r2SCAN meta-GGA gives the (010) surface plane of iridium antimonide (IrSb$_2$) in P2$_1$/c (terminated by Sb over Ir, from the bulk band edges) a valence band maximum below the vacuum level of 5.05 eV. HSE06 hybrid DFT gives the Cs$_4$B$_9$S$_9$(100) surface in P$\bar{1}$ (terminated by Cs$_3$S over S, from the bulk band edges) a valence band maximum below the vacuum level of 5.05 eV. HSE06 hybrid DFT predicts that the ordered Mg$_{0.25}$Hg$_{0.75}$Te(100) surface in P$\bar{4}$3m (terminated by half a layer of Hg over 2 Te, from the bulk band edges) has a valence band maximum below the vacuum level of 5.40 eV. r2SCAN+U gives the (001) surface plane of cesium manganese oxide (Cs$_3$MnO$_3$) in P$\bar{1}$ (terminated by O over Cs, from the bulk band edges) (remark: The ionisation energy lies outside the usual range, so it may be wrong) a valence band maximum below the vacuum level of 1.59 eV. r2SCAN+U gives the (001) surface of CrSb(PO4)2 in P21/m (ending in O over P, from the bulk band edges) a valence band maximum below the vacuum level of 9.87 eV. HSE06 hybrid DFT gives the (100) surface plane of cesium bismuth oxide (Cs$_3$BiO$_3$) in P2$_1$3 (terminated by Cs$_2$O over O, from the bulk band edges) a valence band maximum below the vacuum level of 4.06 eV. HSE06 hybrid DFT gives the (30-1) surface of HgCdSe2 in Cm (ending in HgCdSe2 over HgCdSe2, from the bulk band edges) a valence band maximum below the vacuum level of 5.98 eV. r2SCAN meta-GGA predicts that the Ca$_6$GeO$_8$(100) surface in Fm$\bar{3}$m (terminated by O over Ca$_4$O$_2$, from the bulk band edges) has a valence band maximum below the vacuum level of 4.53 eV.